Simulation summary

crystal & symmetry & theory & m$_h$* (ab plane) [m₀] & c-axis hole mass m$_h$,c [m₀] \\
\hline
FrRb2I3 & P-3m1 & r2SCAN+rVV10 & 2.8 & 3.2 \\